SrZr0.625Sn0.375O3 (Pnma), random alloy | r²SCAN | heat of formation: -3.2 eV/atom
Zr4.333Nb1.667Ni16Ge7 (Fm-3m), random-alloy phase | r²SCAN | heat of formation: -0.5 eV/atom
Ni0.75Zn0.25Cr2O4 (Fd-3m), random-alloy phase | r2SCAN+U | heat of formation: -2.1 eV/atom
BaNb0.25Mo0.75O3 (P4/mmm), random-alloy phase | r2SCAN+U | heat of formation: -2.8 eV/atom
SrAgRhGe2 (I4/mmm), random-alloy phase | r²SCAN | heat of formation: -0.5 eV/atom
Bi0.625Lu0.375VO4 (I4_1/amd), random-alloy phase | r²SCAN | heat of formation: -2.5 eV/atom
indium manganite (P6_3/mmc) | r2SCAN+U | heat of formation: -2.0 eV/atom
ordered ZnTe0.5Se0.5 (I-42d) | r2SCAN+rVV10 | heat of formation: -0.7 eV/atom
Fe0.75Pb0.25Pt3 (Pm-3m), random alloy | r²SCAN | heat of formation: -0.2 eV/atom
Mo0.5Mn0.5O2 (P42/mnm), random alloy | r2SCAN+U | heat of formation: -2.0 eV/atom
LaBiSn2O7 (Fd-3m), random-alloy phase | r²SCAN (remark: The cell didn't keep the structure that is given, since the atoms of one kind of site moved 0.26 Å together, so its values are those of a distorted form) | heat of formation: -2.2 eV/atom
Sr0.875Ca0.125V4O9 (P4/n), random-alloy phase | r2SCAN+U | heat of formation: -2.7 eV/atom
MoSi2-type Ti2Zn (I4/mmm) | r²SCAN | heat of formation: -0.2 eV/atom
BLa3O9W (P6_3) | r²SCAN | heat of formation: -3.3 eV/atom
ThIBr3 (C2/m) | r2SCAN+rVV10 | heat of formation: -1.8 eV/atom
h-MnO3Sc | r2SCAN+U | heat of formation: -3.0 eV/atom